| compound | space group | case | method | remark | energy relative to the I212121 order [meV/atom] |
|---|---|---|---|---|---|
| As1 Mg1 P1 Si1 | C2 | C2 ordered phase | DFT (LDA) | doubtful: it includes the strain energy of another functional's geometry | 0.334 |
| S1 Se1 Ti1 | Cc | - | vdW-DF-cx | doubtful: it includes the strain energy of another functional's geometry | -0.752 |